First-principles data

Cu2NCl [C2] by PBE+D3 (remark: doubtful) => DOS within ~0.2 eV of E_F 0.193 states/eV per atom